DFT results

| crystal | symmetry | theory | result |
|---|---|---|---|
| Co6ScGe4 | No. 187 | r²SCAN | Sc 3d orbital occupancy per atom 1.9; barycentre of the filled part of the Sc 3d band referenced to the Fermi energy -2.28 eV; Co 3d orbital occupancy per atom 8.0; barycentre of the filled part of the Co 3d band referenced to the Fermi energy -1.87 eV; Ge 4s orbital occupancy per atom 1.4; barycentre of the filled part of the Ge 4s band referenced to the Fermi energy -9.49 eV |
| Cu2RuLa2 | No. 12 | r²SCAN | La 5d orbital occupancy per atom 2.2; barycentre of the filled part of the La 5d band referenced to the Fermi energy -2.12 eV; La 4f orbital occupancy per atom 0.2; barycentre of the filled part of the La 4f band referenced to the Fermi energy -1.64 eV; Ru 4d orbital occupancy per atom 7.6; barycentre of the filled part of the Ru 4d band referenced to the Fermi energy -1.78 eV |
| AgGa | Pnma | r²SCAN | Ag 4d orbital occupancy per atom 9.7; barycentre of the filled part of the Ag 4d band referenced to the Fermi energy -5.40 eV; Ga 4s orbital occupancy per atom 1.3; barycentre of the filled part of the Ga 4s band referenced to the Fermi energy -6.19 eV; Ga 4p orbital occupancy per atom 2.2; barycentre of the filled part of the Ga 4p band referenced to the Fermi energy -3.72 eV |
| Rb2CsI2Br | No. 139 | r2SCAN+rVV10 | Br 4p orbital occupancy per atom 5.8; centre of gravity of the occupied Br 4p states with respect to the top of the valence band -0.83 eV |
| CuCoLa2C | No. 123 | r²SCAN | Cu 3d orbital occupancy per atom 9.7; barycentre of the filled part of the Cu 3d band referenced to the Fermi energy -2.92 eV; C 2p orbital occupancy per atom 3.3; barycentre of the filled part of the C 2p band referenced to the Fermi energy -3.08 eV |
| IrFe2W | No. 119 | r²SCAN | W 5d orbital occupancy per atom 5.0; barycentre of the filled part of the W 5d band referenced to the Fermi energy -3.32 eV; Fe 3d orbital occupancy per atom 6.7; barycentre of the filled part of the Fe 3d band referenced to the Fermi energy -2.75 eV; Ir 5d orbital occupancy per atom 7.9; barycentre of the filled part of the Ir 5d band referenced to the Fermi energy -3.72 eV |
| monoclinic AgSCN | - | r²SCAN | Ag 4d orbital occupancy per atom 9.8; centre of gravity of the occupied Ag 4d states with respect to the top of the valence band -3.13 eV; C 2p orbital occupancy per atom 2.1; centre of gravity of the occupied C 2p states with respect to the top of the valence band -4.94 eV; N 2p orbital occupancy per atom 3.7; centre of gravity of the occupied N 2p states with respect to the top of the valence band -4.53 eV |
| GaZn2LaGe | No. 129 | r²SCAN | Ge 4p orbital occupancy per atom 3.6; barycentre of the filled part of the Ge 4p band referenced to the Fermi energy -3.25 eV |
| CuLiRb2H4 | No. 70 | r²SCAN | Rb 4p orbital occupancy per atom 6.0; centre of gravity of the occupied Rb 4p states with respect to the top of the valence band -11.62 eV; Cu 3d orbital occupancy per atom 9.8; centre of gravity of the occupied Cu 3d states with respect to the top of the valence band -1.45 eV; H 1s orbital occupancy per atom 1.5; centre of gravity of the occupied H 1s states with respect to the top of the valence band -2.72 eV |
| Rh5Mn2SiB2 | No. 127 | r²SCAN | B 2p orbital occupancy per atom 2.4; barycentre of the filled part of the B 2p band referenced to the Fermi energy -5.07 eV |
| Sn3La5Br | No. 193 | r²SCAN | La 5d orbital occupancy per atom 2.0; barycentre of the filled part of the La 5d band referenced to the Fermi energy -1.79 eV; La 4f orbital occupancy per atom 0.1; barycentre of the filled part of the La 4f band referenced to the Fermi energy -1.26 eV; Sn 5s orbital occupancy per atom 1.4; barycentre of the filled part of the Sn 5s band referenced to the Fermi energy -6.85 eV |
| CrTeBr | No. 156 | r2SCAN+rVV10 | Cr 3d orbital occupancy per atom 4.8; centre of gravity of the occupied Cr 3d states with respect to the top of the valence band -2.06 eV; Te 5s orbital occupancy per atom 1.8; centre of gravity of the occupied Te 5s states with respect to the top of the valence band -10.78 eV; Te 5p orbital occupancy per atom 4.3; centre of gravity of the occupied Te 5p states with respect to the top of the valence band -2.24 eV |
| Au6YCa2 | No. 12 | r²SCAN | Y 4d orbital occupancy per atom 2.3; barycentre of the filled part of the Y 4d band referenced to the Fermi energy -3.07 eV; Au 5d orbital occupancy per atom 9.8; barycentre of the filled part of the Au 5d band referenced to the Fermi energy -4.60 eV |
| TaZr2Sc3N6 | No. 12 | r²SCAN | Sc 3d orbital occupancy per atom 1.5; barycentre of the filled part of the Sc 3d band referenced to the Fermi energy -4.16 eV; Zr 4d orbital occupancy per atom 2.4; barycentre of the filled part of the Zr 4d band referenced to the Fermi energy -4.47 eV; Ta 5d orbital occupancy per atom 3.1; barycentre of the filled part of the Ta 5d band referenced to the Fermi energy -4.50 eV |
| ZnCuRh14 | No. 123 | r²SCAN | Rh 4d orbital occupancy per atom 8.2; barycentre of the filled part of the Rh 4d band referenced to the Fermi energy -2.96 eV; Cu 3d orbital occupancy per atom 9.7; barycentre of the filled part of the Cu 3d band referenced to the Fermi energy -2.66 eV; Zn 3d orbital occupancy per atom 10; barycentre of the filled part of the Zn 3d band referenced to the Fermi energy -7.06 eV |
| InCd2CuSe4 | No. 8 | r2SCAN+rVV10 | Cu 3d orbital occupancy per atom 9.8; barycentre of the filled part of the Cu 3d band referenced to the Fermi energy -1.60 eV; Cd 4d orbital occupancy per atom 10; barycentre of the filled part of the Cd 4d band referenced to the Fermi energy -8.80 eV; In 5s orbital occupancy per atom 1.1; barycentre of the filled part of the In 5s band referenced to the Fermi energy -6.82 eV |